Computed values

compound  expt.  theory  K_0 [GPa]
body-centered cubic sodium  bulk modulus = 6.42 GPa  PET-OMAD-S (machine-learned potential)  8